Calculated properties

Crystal; Symmetry; Method; Result
calcium hafnium sulfide (Ca2HfS4); Pbam, no. 55; r2SCAN meta-GGA; "bulk-to-shear modulus ratio 1.90; longitudinal speed of sound 5.17 km/s; transverse elastic wave velocity v_t 2.88 km/s; average sound velocity 3.21 km/s; Debye temperature θ_D 337 K; κ_L,min 0.76 W m-1 K-1"
CsNa2Hg2F7; I4/mmm; r2SCAN meta-GGA; energy separation ΔE to the next valence band 0.00 eV